DFT results

formula	symmetry	case	functional	remark	activation energy for diffusion with a frozen-in vacancy concentration [eV]
tungsten monocarbide	P-6m2, No. 187	vacancy-assisted gallium migration, on C's site, paired with a vacancy of C	r2SCAN	this method missed its lab check	3.11
TiSi	Pnma	Ni migration by the vacancy mechanism, on Ti's site, paired with a vacancy of Ti, axes b < c < a	RPBE on r2SCAN geometries	the same calculation in r2SCAN missed its lab check	2.67
moly disilicide	I4/mmm, No. 139	vacancy-assisted lanthanum migration, on Si's site, paired with a vacancy of Si	r2SCAN	this method missed its lab check; may not be converged with the cell's size	-0.51
TaB2	P6/mmm	Ga migration by the vacancy mechanism, on Ta's site, paired with a vacancy of Ta	optB86b-vdW on r2SCAN geometries	the same calculation in r2SCAN missed its lab check	4.21
OsAl	Pm-3m	Fe migration by the vacancy mechanism, on Os's site, paired with a vacancy of Os	r2SCAN	this method missed its lab check; an upper bound	2.78
columbium carbide	Fm-3m, No. 225	vacancy-assisted iridium migration, on Nb's site, paired with a vacancy of Nb	r2SCAN	this method missed its lab check	4.03
AlIr	Pm-3m, No. 221	vacancy-assisted tungsten migration, on Al's site, paired with a vacancy of Al	PBEsol on r2SCAN geometries	the same calculation in r2SCAN missed its lab check; may not be converged with the cell's size	3.27
AuAl2	Fm-3m	La migration by the vacancy mechanism, on Al's site, paired with a vacancy of Al	r2SCAN	this method missed its lab check; an upper bound	-0.41